First-principles data

amorphous InGaZnO₄ (a-InGaZnO₄), In atom (with a share of the trapped electrons; neighbours O at 2.01, 2.17 and 2.22 Å; nearest metal In at 2.81 Å; 2.04 Å from the defect) at an O vacancy (charge 0; the missing O was bonded to 3 In and 1 Zn; nearest metals In at 1.5 Å, In at 2.0 Å, In at 2.4 Å, Zn at 2.5 Å and Zn at 3.1 Å)
functional: HSE06 on r²SCAN geometries
remark: such values missed their lab check, which had only other elements; a learned potential made the glass
¹¹⁵In quadrupolar coupling constant C_Q: -412 MHz
EFG tensor asymmetry: 0.28